ωB97X-D3(BJ) run on gaseous Ta(NEt)H3⁻, doublet, anion of: (ethylimido)trihydridotantalum finished: min. Hirshfeld spin pop. per terminal H on central Ta = 0.01, highest net Hirshfeld spin carried by any one H atom bonded only to the central Ta = 0.04